Calculated properties

Within rev-vdW-DF2, atomic C adlayer on Al-terminated Ni<sub>2</sub>Al<sub>3</sub>(10-11) (cell cross-section 1.21 nm^2) (remark: not checked against measurements) is found to have a mean formation energy per adsorbate at 0.8 per nm², against CH<sub>4</sub>(g) and H<sub>2</sub>(g) of 1.08 eV and a mean formation energy per adsorbate at 4.1 per nm², against CH<sub>4</sub>(g) and H<sub>2</sub>(g) of 1.51 eV.
Within r2SCAN+rVV10//rev-vdW-DF2, an adlayer of atomic C on Al/Cu-terminated θ-CuAl2(101) (1.41 nm² cell) (remark: not checked against measurements; the surface itself rearranges; may be far too high, as forms that rebuild the surface were set aside) is found to have a mean formation energy per adsorbate at 8.5 per nm², against CH<sub>4</sub>(g) and H<sub>2</sub>(g) of 2.15 eV.
Within optB88-vdW//rev-vdW-DF2, an adlayer of atomic H on Rh(100) (1.16 nm² cell) is found to have an E<sub>form</sub> per adsorbate (mean, 16.3 nm⁻², H<sub>2</sub>(g) reference) of -0.41 eV, an E<sub>form</sub> per adsorbate (mean, 21.5 nm⁻², H<sub>2</sub>(g) reference) of -0.37 eV and an E<sub>form</sub> per adsorbate (mean, 23.2 nm⁻², H<sub>2</sub>(g) reference) of -0.35 eV.